Simulation summary

DFT (LDA) gives VNiBi (P63/mmc, No. 194) (remark: not the ground state; doubtful: it includes the strain energy of another functional's geometry) a ΔHf of 0.33 eV per atom.